First-principles data

With ωB97M-V/SMD//B3LYP-D4 with 12 explicit outer waters plus a DLPNO-CCSD(T) correction found without them, we obtain for the aqueous equilibrium [Sc(NH3)(H2O)7]³⁺ ⇌ [Sc(NH3)(OH)(H2O)4]²⁺ + 2 H2O + H⁺ (remark: the same calculation in ωB97M-V/SMD missed its lab check; the method's mean absolute error on like measurements is 1.9 log units) a pK_a at 25 °C of 1.4.

With r2SCAN ΔSCF on r2SCAN+rVV10 geometries, we obtain for a surface Ru atom (bonded to H and 9 Ru, and to C of the adsorbate; level with the adsorbate-free surface's top heavy atom; one of 4 alike) beside intact adsorbed Mo(C6H6)2 on bare Ru(0001) (coverage 0.99 per nm²) (remark: its lab check passed, but had no case like this; partly dissociated, with a bond stretched by over 18%; at best metastable, as a reacted form is lower) a Ru 3d5/2 BE (vs. EF, one-point calibration to experiment) of 279.65 eV, a ruthenium 3d5/2 core-electron binding energy shift (ΔCEBE) from the same level in the substrate of -0.34 eV, an initial-state contribution to the substrate-referenced ruthenium 3d5/2 binding-energy shift of -0.29 eV and a final-state (screening) contribution to the Ru 3d5/2 binding energy shift from the substrate line of -0.05 eV.

Calculations on one CO2 molecule in SiO₂ (amorphous, ordinary density, from bond switching) (guest in the most stable position of one cell, its centre 2.98 Å from the nearest atom of the empty glass, nearest guest–host pair O–O at 2.85 Å) with r2SCAN+rVV10 (remark: not checked against measurements; the glass is a bond-switching model) yield a solution energy E_sol (gas-phase reference, negative = bound) of -0.45 eV and a zero-point energy correction to the solution energy of 0.02 eV.

Calculations on the ligand transfer F* + HBr → Br* + HF, which hands Br to a top Al atom (originally bonded to 3 O and 3 F) on fluorinated α-Al2O3(0001), with 15.3 F per nm² (1.37 nm² cell) with RPBE//r2SCAN+rVV10 (remark: not checked against measurements) yield an adsorption energy E_ads prior to reaction, with negative values for exothermic adsorption of 0.08 eV, a ΔE (separated reactants → separated products) of 1.62 eV, a reaction energy with products still adsorbed, relative to the separated reactants of 1.70 eV and a desorption energy of the gaseous reaction product of -0.08 eV.

Calculations on the Ag_Ta defect 3.3 Å beneath the Si-terminated (101̄2) surface of TaSi₂ with rev-vdW-DF2 (remark: this method missed its lab check on pure metals) yield an Ag_Ta defect formation energy with chemical potentials from solid Ag and solid Ta of 3.21 eV and a ΔE_seg (this site minus the equivalent site at 4.2 Å depth) of -0.43 eV.

With r2SCAN-D4//ωB97X-D3(BJ), we obtain for dissociative ionization of gas-phase SeOCl by electron impact to give SeO⁺ + Cl + 2e⁻ (remark: not checked against measurements) a 0 K thermochemical threshold energy of 12.58 eV.

With r2SCAN with a full core hole, we obtain for an O atom (neighbours Ga at 1.84 Å (which has 4 O), In at 2.02 Å (4 O), In at 2.25 Å (5 O)) in amorphous In-Ga-O with In:Ga = 1:1 (no defects, quench #4, broadening = 1 eV, energy calibrated to expt. ZnO peak) (remark: not checked against measurements; a learned potential made the glass) an O K-edge XANES peak height (absolute cross section, peak 1 of 4) of 0.97 Mb, an O K-edge XANES peak height (absolute cross section, 2nd of 4 peaks) of 0.78 Mb, an O K-edge absorption cross section at the 3rd of 4 peaks of 0.52 Mb and an O K-edge XAS peak cross-section (peak 4 of 4) of 0.48 Mb.

With r2SCAN+rVV10, we obtain for SrHfO₃ (perovskite, 8 f.u. cell, 4 Ca in place of Sr) (one quasi-random cell, stress-free, space group Pm) (remark: not checked against measurements) a maximum oxygen offset with respect to its site in the ideal structure of 0.61 Å.

With DFT (r2SCAN), we obtain for Nb on Ti's site in TiSi2 [Fddd] (rich limits set by the pure elements or spontaneous vacancies, ignoring other compounds) (remark: not checked against measurements) a dissolution energy of Nb from bulk Nb (Ti-rich) of -0.08 eV and a dissolution energy of Nb from bulk Nb (Si-rich) of -1.67 eV.

With hybrid DFT (HSE06), we obtain for a substitutional Hf impurity (Hf_C) in cubic C (carbon) [Fd3̄m, No. 227] (each chemical potential set to the energy per atom of the pure element) (remark: a hybrid suits this metal reservoir poorly; not checked against measurements) a formation energy for EF in the middle of the band gap of 13.36 eV, a stable charge state q at midgap EF of 0.00 e, a charge-state +1 formation energy (EF at the VB maximum) of 12.86 eV and a charge-state 0 formation energy (EF at the VB maximum) of 13.36 eV.

Calculations on a free pair of neutral beryllium and bismuth atoms (lowest-energy electronic solution found, vs. two non-interacting atoms) with scalar-relativistic ωB97M-V (remark: not checked against measurements; lacks spin-orbit coupling, which matters here) yield a potential energy of interaction with the atoms 0.8 Å apart of 129.5 eV, a potential energy of interaction with the atoms 0.9 Å apart of 82.69 eV, a potential energy of interaction with the atoms 1 Å apart of 54.19 eV, a potential energy of interaction with the atoms 1.1 Å apart of 36.29 eV, a potential energy of interaction with the atoms 1.2 Å apart of 24.65 eV and a potential energy of interaction with the atoms 1.3 Å apart of 16.85 eV.

Calculations on adsorbed AlH₃I on Al/Sc-terminated Al₃Sc(111) with rev-vdW-DF2 (remark: a pose with a barely broken bond is lower; some starts fell apart, so it may be short-lived) yield a minimum Al(ads)-Al(surf) bond distance of 2.52 Å, a nearest surface Sc distance from adsorbate H of 2.12 Å, a nearest surface Al distance from adsorbate H of 1.78 Å, a longest Al-H bond length in the adsorbate of 2.02 Å and an internal Al-I bond length of the adsorbate of 2.51 Å.